Simulation summary

HSEsol run on spinel CdCr₂S₄ (Fd3̄m), sulfur-site phosphorus, 6.25% P-doped finished: theoretical widest DOS gap near the Fermi level EF = 0.995 eV, theoretical highest occupied to lowest unoccupied eigenvalue gap = 0.000 eV, total spin moment ms of the cell = 23 μ_B, largest atomic spin magnetic moment = 3.134 μ_B [experimental value: undoped CdCr2S4 (spinel, Fd-3m): optical gap 1.6 eV (300 K, approximate)]
PBEsol run on rhombohedral Sc₄Au₃Sn (R3̄m) finished: elastic stiffness constant C33 = 159.4 GPa, elastic stiffness constant C44 = 27.55 GPa, ν_VRH = 0.397, longitudinal sound velocity vl (polycrystalline) = 3.759 km/s, shear sound speed (polycrystalline) = 1.553 km/s, Debye temperature from elastic constants = 193.9 K
r²SCAN run on trigonal Pt₂Al₃ (P3̄m1), platinum-site lithium, substitution level 1/12 finished: lattice parameter a = 4.220 Å, unit-cell edge length c = 5.182 Å, ⟨d⟩ from the doped site to its 11 NNs = 2.706 Å, lattice volume change on a per-atom basis = 0.295 %
HISS run on Sc₂Ni₆Si, thin film exposing the (0001) face, film thickness ~11 Å, plane indexed on the ordered lattice, Pd replacing the outermost Ni atoms finished: electronic density of states near the Fermi level (within about 0.2 eV) = 0.307 states/eV per atom
PBEsol run on (001)-oriented orthorhombic ScAgSe₂ surface (P2₁2₁2₁), 19.6 Å slab finished: surface energy = 0.5 J/m2
LDA run on tetragonal Ge₂Si₅ (I4̄m2), neutral germanium self-interstitial, Ge-rich environment, 70 atoms per supercell (remark: doubtful: it includes the strain energy of another functional's geometry) finished: ΔEf = 3.4 eV
HSE06 run on hexagonal Ta₂PdAl₃ (P6₃/mmc), neutral antisite palladium on the aluminum sublattice, 36 atoms per supercell, pure elements as reference (remark: doubtful: it includes the strain energy of another functional's geometry) finished: ΔEf = 0.4 eV
HSE06 run on La₆GaSn₂, thin film exposing the (101̄0) face, roughly 7 angstroms thick, using the ordered phase's crystallographic axes finished: theoretical bandgap = 0.0 eV
PBEsol run on (112̄0)-oriented trigonal BaMgBiH surface (P3m1), 7.2 Å slab finished: electron affinity χ = 3.1 eV
MS0 run on monoclinic ordered AlAs₀.₆Sb₀.₄ (Cm) (remark: doubtful) finished: me* = 0.36 mₑ
HSE06 run on (010)-oriented monoclinic Sc₄CN surface (C2/m), 9.7 Å slab finished: electron work function = 3.1 eV
r²SCAN+SOC run on hexagonal Pd₂Ge finished: electronic density of states near the Fermi level (within about 0.4 eV) = 0.231 states/eV per atom
r²SCAN run on Y2GaTe (Cmcm), (001) surface, 10.3 Å film finished: surface energy = 1.1 J/m2
PBEsol run on (010)-oriented monoclinic Y₃Ru₂Ge₄ surface (C2/m), 4.3 Å slab finished: surface energy = 1.6 J/m2
r²SCAN run on Hf2Ti4In2C (I4/mmm), (101) surface, 19.6 Å film (remark: doubtful: the cells may differ in a second way, such as a distortion that only some of them made, so their differences needn't come from the stated change) finished: surface energy = 1.7 J/m2
PBEsol run on rhombohedral CaCu₂Si (R3̄m) finished: elastic stiffness constant C13 = 24.10 GPa, elastic stiffness constant C33 = 99.08 GPa, elastic stiffness constant C44 = 18.40 GPa, ν_VRH = 0.272, longitudinal sound velocity vl (polycrystalline) = 5.219 km/s, shear sound speed (polycrystalline) = 2.919 km/s
rMS-RPBEl run on rhombohedral SnAs (R3m) finished: electronic density of states near the Fermi level (within about 0.2 eV) = 0.052 states/eV per atom
r²SCAN run on tetragonal TiPtO₄ (I4₁md) finished: reciprocal of the direction-averaged inverse hole effective mass = 1.444 mₑ
HSE06 run on rhombohedral Au₄In₂Sb (R3̄m) finished: electronic density of states near the Fermi level (within about 0.2 eV) = 0.338 states/eV per atom
BLYP run on monoclinic NiVO₄ (C2/c) (remark: doubtful: the gap is so narrow that the bands may be inverted) finished: reciprocal of the direction-averaged inverse hole effective mass = 2.359 mₑ
HSE06 run on (010)-oriented monoclinic ordered InP₀.₅As₀.₅ surface (Cm), 8.5 Å slab finished: mean nearest-neighbour distance = 2.554 Å, separation of the film's two opposite outermost atomic planes = 7.012 Å, smallest interatomic separation = 2.519 Å
r²SCAN+D4 run on triclinic BiGaO₃ (P1̄) finished: theoretical widest DOS gap near the Fermi level EF = 3.456 eV, theoretical highest occupied to lowest unoccupied eigenvalue gap = 3.456 eV
PET-OMat-S (machine-learned potential) run on (001)-oriented orthorhombic MnRhP surface (Pnma), 7.0 Å slab finished: surface energy = 1.5 J/m2
HSE06 run on Sc3SnO (P4/mbm), (100) surface, 6.2 Å film finished: electron work function = 2.6 eV
HSE06 run on (010)-oriented monoclinic MgCd₄SeTe₄ surface (Cm), 9.1 Å slab finished: surface energy = 0.3 J/m2
r²SCAN+rVV10 run on (010)-oriented monoclinic Pb₄SnS₃Se₂ surface (Cm), 8.4 Å slab (remark: doubtful: it includes the strain energy of another functional's geometry) finished: surface energy = 0.4 J/m2
PBEsol run on triclinic TaIrRhCo (P1̄) finished: Debye temperature from elastic constants = 456.9 K
SevenNet-l3i5 (machine-learned potential) run on monoclinic La₃Sc₃As₂S (Cm) finished: volume = 25 Å^3/atom
r²SCAN run on V7PbAl4C4 (P-6m2), middle pair (remark: doubtful: it includes the strain energy of another functional's geometry) finished: defect pairing energy (negative when pairing is favourable) = 0.151 eV
mBEEF run on trigonal Ti₃TaAl₂N₂ (P3m1), nitrogen-site oxygen (next to 3 Ta and 3 Ti), substitution level 1/8 (remark: doubtful: it includes the strain energy of another functional's geometry) finished: substitutional energy = -0.7 eV
HSEsol run on tetragonal La₂CoPdC (P4/mmm), neutral lanthanum-site vacancy, calculated in a cell of 30 atoms finished: electronic density of states near the Fermi level (within about 0.4 eV) = 0.416 states/eV per atom
PET-MAD-S 1.6 (machine-learned potential) run on orthorhombic CaPbCu₂As₂F₂ (Imma) finished: compression modulus = 60 GPa